Simulation summary

Task: estimate the DD-RSH-CAM result for the W_Ga defect in AlGaSb2 [P-4m2, no. 115] (chemically ordered alloy).
Answer: nearest-neighbour W–Sb distance, charge state +1 2.65 Å, distance of the W atom from the lattice site, charge +1 0.05 Å, nearest-neighbour W–Sb distance, charge state 0 2.68 Å, distance of the W atom from the lattice site, charge 0 0.11 Å, nearest-neighbour W–Sb distance, charge state -1 2.69 Å and distance of the W atom from the lattice site, charge -1 0.07 Å